DFT results

- BaAgInSn2 in I-4m2, (103) surface: r²SCAN+rVV10 surface energy per unit area 0.57 J m⁻²